DFT results

[r²SCAN+D4] ordered Al2Te1.5S1.5 (Cm, no. 8) (remark: doubtful: it includes the strain energy of another functional's geometry): energy of mixing from Al2S3 and Al2Te3 in the I41md structure = -25.08 meV/atom